At the RPBE ΔSCF on r²SCAN+rVV10 geometries level, a surface Cu atom (bonded to H and 9 Cu, and to B of the adsorbate; 0.1 Å above the adsorbate-free surface's top heavy atom) beside the adsorbed product of the step B2H6 → H* + B2H5* (B2H6 dissociates at its B-H bond) on clean Cu(111) (coverage 1.14 per nm²) (remark: its lab check passed, but had no case like this; the product may have lower forms) shows a core-level Cu 2p3/2 binding energy (from the Fermi level, calibrated to one measured line) of 932.88 eV and a core-level Cu 2p3/2 binding-energy shift (relative to the substrate's own line) of 0.07 eV.